{"formula": "substrate-free Hf0.5Zr0.5O2 film with a thickness of 8 cation layers, cut parallel to the (011) plane of the polar Pca21 crystal", "case": "polar axis c, Hf and Zr in alternate planes, at +1.5% biaxial strain, bare, faces named by its polarization as cut", "xc": "PBEsol on r2SCAN+rVV10 geometries", "remark": "not checked against measurements", "ΔE_bulk of the parent crystal at the same strain vs. the strain-free m-phase (P21/c) [meV per cation]": 74.2}
{"formula": "a free-standing (001) film of 6 cation layers cut from tetragonal (P42/nmc) ZrO2", "case": "indexed on a 3.6 × 3.6 × 5.2 Å cell, at +1.5% biaxial strain, bare", "xc": "PBEsol on r2SCAN+rVV10 geometries", "remark": "not checked against measurements", "ΔE_bulk of the parent crystal at the same strain vs. the strain-free m-phase (P21/c) [meV per cation]": 113.8}